1. In₅P₄Sb (R3m), +1% biaxial strain in the (11-20) plane: PBEsol elastic strain energy 1.569 meV atom⁻¹, avg. in-plane stress (+ = tension) 1.028 GPa
2. germanium(II) sulfide, isolated sheet, -0.75% uniaxial strain along a shortest lattice vector: revPBE+SOC electron affinity 3.3 eV
3. Sn3GeO8 (C2/m), -0.8% uniaxial strain along [010]: PET-OMat-S (machine-learned potential) elastic strain energy 0.747 meV atom⁻¹, longitudinal stress in uniaxial tension (+) or compression (−) -2.489 GPa
4. Ga5Al3N8 (Cm), +2% uniaxial strain along [001]: PBEsol cell volume per atom 11 Å^3/atom
5. MoSSe (P6₃mc), +1.6% biaxial strain in the (0001) plane: MACE-MPA-0+D3(BJ) (machine-learned potential) min. optical phonon freq. at Γ (imag. as negative) 23.48 1/cm
6. CdZn2Te3 (P3m1), +1% uniaxial strain along [1-100]: PET-MAD-S 1.6 (machine-learned potential) elastic strain energy 0.546 meV atom⁻¹, longitudinal stress in uniaxial tension (+) or compression (−) 0.557 GPa
7. C7Sn (Cm): PBEsol min. optical phonon freq. at Γ (imag. as negative) 65.09 1/cm
8. CaTi₂PAs (P3m1), at 4 GPa: PBE unit-cell parameter a 3.998 Å, unit-cell parameter c 7.116 Å, mass density 4.076 g/cm3, average distance from each atom to its closest neighbor 2.566 Å, mean radius of the first coordination shell around the titanium site 2.612 Å